DFT results

Within rVV10, Sn3SSe5 (R3) is found to have a bulk modulus B0 of 35 GPa.